Calculated properties

| formula | space group | system | theory | theoretical band gap [eV] |
|---|---|---|---|---|
| Mg2Ni3As | No. 166 | - | optB88-vdW | 0.0 |
| Sc2AlN3 | Immm | -0.5% uniaxial strain along [001] | HSE06 hybrid DFT | 1.6 |